First-principles data

Crystal, Space group, System, Functional, Result, lab value
Mg6PbO8 (magnesium lead oxide), "Fm-3m, cubic", -, PBEsol+D3(BJ), electron effective mass 0.34 electron masses, -
epsilon-SnCu3, "Pmmn, orthorhombic", strained +1.5% in shear between [010] and [100], GGA-PBEsol, calculated band gap 0.00 eV, "unstrained SnCu3 (phase not stated): band gap = 0 eV (a metal, no gap)"